Calculated properties

According to HSE, cubic magnesium zinc silicide MgZnSi [F4̄3m] has a bulk modulus of 69 GPa.

According to PET-OMAD-S (machine-learned potential), half-Heusler lanthanum platinum bismuthide has a bulk modulus of 76 GPa.

At the GGA-PBEsol level, Rb2MnGeS4 [I-42m] shows a bulk modulus of 27 GPa.

At the GGA-PBEsol level, MoGeAs [P4/nmm] shows a bulk modulus of 164 GPa.